Compound, Symmetry, Case, Method, Result
Ag2CuInS4, "I-4, no. 82", -, HSEsol, density of states within about 0.2 eV of the Fermi level 0.608 states/eV per atom
Hg3S2Se, "P3m1, no. 156", "(11-20) slab, 4.2 Å film", r2SCAN meta-GGA, mean distance to the nearest neighbour 2.498 Å; distance between the film's outermost nuclei 2.752 Å; shortest distance between two atoms 2.470 Å